Simulation summary

According to PET-OMAD-S (machine-learned potential), Sn4GeTe5 in I4/mmm, #139 (uniaxially strained by -1.5% along [001]) has a strain energy of 2.699 meV/atom and a uniaxial stress σ (positive in tension) of -2.018 GPa.